First-principles data

We ran transition-state theory on rev-vdW-DF2//r2SCAN+rVV10 on H2O adsorbed on a full inhibitor layer of butylamine (bound by BuNH2 + OH* → C4H10N* + H2O; 4.2 per nm²) on amorphous HfO2 with 6.7 OH per nm² (1.19 nm² cell) (remark: r2SCAN+rVV10 missed its lab check on layers' densities and losses; one patch of a glass that a learned potential made) and found that its activation energy for molecular desorption from the Arrhenius equation at 250 °C is 0.69 eV, its log10(k_des/s⁻¹) for molecular desorption at 150 °C is 8.7, its log10(k_des/s⁻¹) for molecular desorption at 250 °C is 10.3, its log10(k_des/s⁻¹) for molecular desorption at 350 °C is 11.3 and its log10(k_des/s⁻¹) for molecular desorption at 450 °C is 12.1.